DFT results

a-InGaZnO₄ (low density, 5.24 g/cc), O atom (bonded to 3 In and 1 Zn; 3.38 Å from the defect) at an O vacancy (charge 0; the missing O was bonded to 2 Ga and 1 Zn; nearest metals Ga at 1.5 Å, Ga at 1.6 Å, Zn at 1.9 Å, Zn at 3.1 Å and Ga at 3.7 Å) / DFT-r2SCAN (remark: such values missed their lab check; a learned potential made the glass; the sign means little, as η is near 1) / quadrupole coupling C_Q of ¹⁷O 2.53 MHz / field-gradient asymmetry η 0.96
non-crystalline In–Ga–Zn oxide with [In]:[Ga]:[Zn] = 1:2:1, O atom (bonded to 3 Ga; 3.37 Å from the defect) at an O vacancy holding two H (charge 0; as two H on metals; the missing O was bonded to 3 In; nearest metals In at 2.1 Å, In at 2.1 Å, In at 2.1 Å, Ga at 3.2 Å and Zn at 3.7 Å) / LAK on r2SCAN geometries (remark: such values missed their lab check; a learned potential made the glass) / quadrupole coupling C_Q of ¹⁷O 4.75 MHz
non-crystalline In–Ga–Zn oxide with [In]:[Ga]:[Zn] = 2:1:3, O atom (bonded to 1 In and 2 Zn at 1.85 to 2.15 Å), defect-free, quenched sample 1 / LAK on r2SCAN geometries (remark: such values missed their lab check; a learned potential made the glass) / quadrupole coupling C_Q of ¹⁷O -3.09 MHz
non-crystalline In–Ga–Zn oxide with [In]:[Ga]:[Zn] = 3:1:1, O atom (bonded to 2 In and 1 Zn; 3.28 Å from the defect) at interstitial H (charge +1; as a hydroxyl; nearest metals Ga at 2.6 Å, In at 2.6 Å, In at 2.6 Å, In at 3.0 Å and Zn at 3.2 Å) / LAK on r2SCAN geometries (remark: such values missed their lab check; a learned potential made the glass) / quadrupole coupling C_Q of ¹⁷O 4.06 MHz
amorphous In-Ga oxide (In:Ga = 1:2), O atom (of a hydroxyl; neighbours Ga at 1.92 Å (which has 5 O), Ga at 2.04 Å (5 O); H at 0.973 Å; 0.97 Å from the defect) at interstitial H (charge +1; as a hydroxyl; nearest metals Ga at 2.4 Å, Ga at 2.4 Å, Ga at 2.7 Å, Ga at 2.8 Å and Ga at 3.0 Å) / LAK on r2SCAN geometries (remark: such values missed their lab check; a learned potential made the glass; includes a lasting rearrangement of the glass) / quadrupole coupling C_Q of ¹⁷O -6.29 MHz / field-gradient asymmetry η 0.54
amorphous Ga-Zn oxide (Ga:Zn = 5:1), O atom (bonded to 3 Ga; 2.60 Å from the defect) at an O vacancy holding one H (charge -1; as H on metal; the missing O was bonded to 3 Ga; nearest metals Ga at 1.5 Å, Ga at 1.7 Å, Ga at 2.1 Å, Ga at 3.2 Å and Ga at 3.4 Å) / DFT-r2SCAN (remark: such values missed their lab check; a learned potential made the glass; metals trap two of the electrons, and in HSE06 such forms are almost never as stable as charge +1) / quadrupole coupling C_Q of ¹⁷O 5.69 MHz / field-gradient asymmetry η 0.29
amorphous Ga-Zn oxide (Ga:Zn = 1:1), O atom (bonded to 3 Ga; 2.62 Å from the defect) at an O vacancy holding one H (charge +1; as H on metal; the missing O was bonded to 3 Ga; nearest metals Ga at 1.7 Å, Ga at 2.0 Å, Ga at 2.7 Å, Zn at 3.2 Å and Zn at 3.2 Å) / LAK on r2SCAN geometries (remark: such values missed their lab check; a learned potential made the glass) / quadrupole coupling C_Q of ¹⁷O 5.75 MHz
amorphous In-Ga-O with In:Ga = 1:1, O atom (bonded to 3 In and 1 Ga at 1.97 to 2.26 Å), defect-free, quenched sample 4 / LAK on r2SCAN geometries (remark: such values missed their lab check; a learned potential made the glass) / quadrupole coupling C_Q of ¹⁷O 2.19 MHz
non-crystalline In–Ga–Zn oxide with [In]:[Ga]:[Zn] = 5:1:3, O atom (bonded to 2 In, 1 Ga and 1 Zn; 2.79 Å from the defect) at interstitial H (charge -1; as a hydroxyl; nearest metals Zn at 2.4 Å, Zn at 2.4 Å, In at 2.7 Å, In at 2.7 Å and Ga at 2.7 Å) / HSE06 on r2SCAN geometries (remark: such values missed their lab check; a learned potential made the glass; it may ionize in a larger cell; metals trap two of the electrons, and in HSE06 such forms are almost never as stable as charge +1; the sign means little, as η is near 1) / quadrupole coupling C_Q of ¹⁷O -1.55 MHz
non-crystalline In–Ga–Zn oxide with [In]:[Ga]:[Zn] = 1:1:2, O atom (bonded to 1 In, 1 Ga and 2 Zn; 3.81 Å from the defect) at an O vacancy (charge +2; the missing O was bonded to 2 In and 2 Zn; nearest metals In at 2.0 Å, Zn at 2.4 Å, In at 2.5 Å, Zn at 3.2 Å and Zn at 3.3 Å) / LAK on r2SCAN geometries (remark: such values missed their lab check; a learned potential made the glass; includes a lasting rearrangement of the glass) / quadrupole coupling C_Q of ¹⁷O 2.54 MHz
amorphous In₂O₃, O atom (bonded to 4 In; 3.23 Å from the defect) at an O vacancy (charge +2; the missing O was bonded to 4 In; nearest metals In at 2.1 Å, In at 2.2 Å, In at 2.3 Å, In at 2.7 Å and In at 3.5 Å) / LAK on r2SCAN geometries (remark: such values missed their lab check; a learned potential made the glass; the structure isn't a minimum in HSE06; includes a lasting rearrangement of the glass; the sign means little, as η is near 1) / quadrupole coupling C_Q of ¹⁷O 2.31 MHz
amorphous In-Zn-O with In:Zn = 1:5, O atom (bonded to 1 In and 3 Zn at 2.00 to 2.16 Å), defect-free, quenched sample 1 / LAK on r2SCAN geometries (remark: such values missed their lab check; a learned potential made the glass) / quadrupole coupling C_Q of ¹⁷O 1.89 MHz
amorphous Ga₂O₃, O atom (bonded to 3 Ga; to 2 Ga without the defect; 2.83 Å from the defect) at an O vacancy holding one H (charge -1; as H on metal; the missing O was bonded to 4 Ga; nearest metals Ga at 1.9 Å, Ga at 2.1 Å, Ga at 2.2 Å, Ga at 2.3 Å and Ga at 3.2 Å) / DFT-r2SCAN (remark: such values missed their lab check; a learned potential made the glass; metals trap two of the electrons, and in HSE06 such forms are almost never as stable as charge +1) / quadrupole coupling C_Q of ¹⁷O 5.51 MHz / field-gradient asymmetry η 0.37
non-crystalline In–Ga–Zn oxide with [In]:[Ga]:[Zn] = 2:1:1, O atom (bonded to 1 In, 2 Ga and 1 Zn; 3.44 Å from the defect) at an O vacancy holding one H (charge -1; as H on metal; the missing O was bonded to 1 Ga and 2 Zn; nearest metals Zn at 1.6 Å, Ga at 1.6 Å, Zn at 2.2 Å, Zn at 2.6 Å and In at 3.3 Å) / DFT-r2SCAN (remark: such values missed their lab check; a learned potential made the glass; the structure isn't a minimum in HSE06; it may ionize in a larger cell; metals trap two of the electrons, and in HSE06 such forms are almost never as stable as charge +1; the sign means little, as η is near 1) / quadrupole coupling C_Q of ¹⁷O 3.73 MHz / field-gradient asymmetry η 0.93
non-crystalline In–Ga–Zn oxide with [In]:[Ga]:[Zn] = 5:1:6, O atom (bonded to 3 In and 1 Zn; 3.68 Å from the defect) at an O vacancy (charge 0; the missing O was bonded to 3 In; nearest metals In at 1.3 Å, In at 2.2 Å, In at 3.0 Å, Zn at 3.3 Å and In at 3.3 Å) / LAK on r2SCAN geometries (remark: such values missed their lab check; a learned potential made the glass; includes a lasting rearrangement of the glass; the sign means little, as η is near 1) / quadrupole coupling C_Q of ¹⁷O 1.24 MHz
non-crystalline In–Ga–Zn oxide with [In]:[Ga]:[Zn] = 2:1:2, O atom (bonded to 2 Ga and 2 Zn; to 2 Ga and 1 Zn without the defect; 3.02 Å from the defect) at interstitial H (charge -1; as a hydroxyl; nearest metals Ga at 2.4 Å, Zn at 2.4 Å, Zn at 2.6 Å, Zn at 2.7 Å and Zn at 2.9 Å) / DFT-r2SCAN (remark: such values missed their lab check; a learned potential made the glass; metals trap two of the electrons, and in HSE06 such forms are almost never as stable as charge +1; includes a lasting rearrangement of the glass) / quadrupole coupling C_Q of ¹⁷O 3.98 MHz / field-gradient asymmetry η 0.44
non-crystalline In–Ga–Zn oxide with [In]:[Ga]:[Zn] = 10:1:1, O atom (bonded to 4 In at 2.10 to 2.52 Å), defect-free, quenched sample 3 / HSE06 on r2SCAN geometries (remark: such values missed their lab check; a learned potential made the glass) / quadrupole coupling C_Q of ¹⁷O 2.76 MHz
non-crystalline In–Ga–Zn oxide with [In]:[Ga]:[Zn] = 4:1:1, O atom (bonded to 3 In and 1 Zn; 3.45 Å from the defect) at an O vacancy (charge 0; the missing O was bonded to 2 In, 1 Ga and 1 Zn; nearest metals Ga at 1.3 Å, In at 2.0 Å, In at 2.4 Å, Zn at 2.5 Å and In at 3.5 Å) / DFT-r2SCAN (remark: such values missed their lab check; a learned potential made the glass) / quadrupole coupling C_Q of ¹⁷O 1.61 MHz / field-gradient asymmetry η 0.66
amorphous In-Zn oxide (In:Zn = 1:1), O atom (bonded to 2 In and 2 Zn; 3.79 Å from the defect) at interstitial H (charge -1; as H on metal; nearest metals Zn at 1.7 Å, Zn at 1.8 Å, In at 2.8 Å, Zn at 2.9 Å and Zn at 3.1 Å) / LAK on r2SCAN geometries (remark: such values missed their lab check; a learned potential made the glass; usually not the lowest form at this charge) / quadrupole coupling C_Q of ¹⁷O -3.06 MHz
amorphous Ga-Zn-O with Ga:Zn = 2:1, O atom (bonded to 3 Ga; 2.88 Å from the defect) at an O vacancy holding one H (charge +1; as H on metal; the missing O was bonded to 2 Ga and 2 Zn; nearest metals Ga at 1.8 Å, Zn at 2.1 Å, Ga at 2.4 Å, Zn at 2.6 Å and Ga at 3.4 Å) / LAK on r2SCAN geometries (remark: such values missed their lab check; a learned potential made the glass) / quadrupole coupling C_Q of ¹⁷O 5.69 MHz
non-crystalline In–Ga–Zn oxide with [In]:[Ga]:[Zn] = 2:3:1, O atom (of a hydroxyl; neighbours In at 2.14 Å (which has 5 O), In at 2.31 Å (6 O), In at 2.38 Å (6 O); H at 0.977 Å; 0.98 Å from the defect) at an O vacancy holding two H (charge +2; as one H on metal and a hydroxyl; the missing O was bonded to 2 In, 1 Ga and 1 Zn; nearest metals Ga at 1.8 Å, In at 2.2 Å, Zn at 2.5 Å, In at 2.5 Å and In at 3.6 Å) / HSE06 on r2SCAN geometries (remark: such values missed their lab check; a learned potential made the glass; the sign means little, as η is near 1) / quadrupole coupling C_Q of ¹⁷O 5.67 MHz / field-gradient asymmetry η 0.97
non-crystalline In–Ga–Zn oxide with [In]:[Ga]:[Zn] = 1:3:2, O atom (bonded to 2 Ga and 2 Zn; 2.93 Å from the defect) at an O vacancy holding one H (charge +1; as H on metal; the missing O was bonded to 1 In, 1 Ga and 2 Zn; nearest metals Ga at 1.7 Å, Zn at 2.1 Å, Zn at 2.3 Å, In at 2.8 Å and Ga at 3.5 Å) / DFT-r2SCAN (remark: such values missed their lab check; a learned potential made the glass) / quadrupole coupling C_Q of ¹⁷O 2.82 MHz / field-gradient asymmetry η 0.72
amorphous In-Zn-O with In:Zn = 1:2, O atom (bonded to 2 In and 2 Zn at 1.97 to 2.20 Å) (the higher in coupling of 2 such), defect-free, quenched sample 1 / r2SCAN with semicore states (remark: such values missed their lab check; a learned potential made the glass) / quadrupole coupling C_Q of ¹⁷O 2.01 MHz
amorphous In-Zn-O with In:Zn = 5:1, O atom (bonded to 3 In; 3.45 Å from the defect) at an O vacancy holding one H (charge +1; as H on metal; the missing O was bonded to 4 In; nearest metals In at 2.0 Å, In at 2.2 Å, In at 2.8 Å, In at 3.0 Å and In at 3.6 Å) / HSE06 on r2SCAN geometries (remark: such values missed their lab check; a learned potential made the glass) / quadrupole coupling C_Q of ¹⁷O 3.89 MHz
non-crystalline In–Ga–Zn oxide with [In]:[Ga]:[Zn] = 4:2:3, O atom (bonded to 2 In and 1 Ga; 2.92 Å from the defect) at an O vacancy holding one H (charge +1; as H on metal; the missing O was bonded to 1 In, 1 Ga and 1 Zn; nearest metals Ga at 1.8 Å, In at 2.1 Å, Zn at 2.4 Å, In at 3.2 Å and Zn at 3.3 Å) / LAK on r2SCAN geometries (remark: such values missed their lab check; a learned potential made the glass) / quadrupole coupling C_Q of ¹⁷O 4.09 MHz
non-crystalline In–Ga–Zn oxide with [In]:[Ga]:[Zn] = 3:1:2, O atom (bonded to 2 In and 2 Zn at 1.98 to 2.27 Å), defect-free, quenched sample 1 / DFT-r2SCAN (remark: such values missed their lab check; a learned potential made the glass) / quadrupole coupling C_Q of ¹⁷O 2.95 MHz / field-gradient asymmetry η 0.74
amorphous Ga-Zn oxide (Ga:Zn = 1:5), O atom (bonded to 4 Zn; 3.00 Å from the defect) at an O vacancy (charge 0; the missing O was bonded to 4 Zn; nearest metals Zn at 1.5 Å, Zn at 1.7 Å, Zn at 2.0 Å, Zn at 2.1 Å and Zn at 2.8 Å) / LAK on r2SCAN geometries (remark: such values missed their lab check; a learned potential made the glass) / quadrupole coupling C_Q of ¹⁷O 2.20 MHz
non-crystalline In–Ga–Zn oxide with [In]:[Ga]:[Zn] = 2:2:1, O atom (bonded to 1 In, 1 Ga and 1 Zn; to 1 In, 1 Ga and 2 Zn without the defect; 3.99 Å from the defect) at interstitial H (charge +1; as a hydroxyl; nearest metals In at 2.4 Å, In at 2.6 Å, Ga at 2.7 Å, In at 3.1 Å and In at 3.3 Å) / HSE06 on r2SCAN geometries (remark: such values missed their lab check; a learned potential made the glass; includes a lasting rearrangement of the glass) / quadrupole coupling C_Q of ¹⁷O 3.55 MHz
amorphous In-Zn-O with In:Zn = 2:1, O atom (bonded to 1 In and 3 Zn; 2.95 Å from the defect) at an O vacancy (charge 0; the missing O was bonded to 2 In and 2 Zn; nearest metals In at 1.7 Å, Zn at 2.2 Å, In at 2.4 Å, Zn at 2.6 Å and Zn at 3.3 Å) / DFT-r2SCAN (remark: such values missed their lab check; a learned potential made the glass; the sign means little, as η is near 1) / quadrupole coupling C_Q of ¹⁷O -0.82 MHz / field-gradient asymmetry η 0.93
amorphous In-Ga-O with In:Ga = 3:1, O atom (bonded to 2 In and 1 Ga; 3.16 Å from the defect) at an O vacancy (charge 0; the missing O was bonded to 4 In; nearest metals In at 1.8 Å, In at 2.2 Å, In at 2.3 Å, In at 2.4 Å and Ga at 3.6 Å) / DFT-r2SCAN (remark: such values missed their lab check; a learned potential made the glass) / quadrupole coupling C_Q of ¹⁷O 5.53 MHz / field-gradient asymmetry η 0.66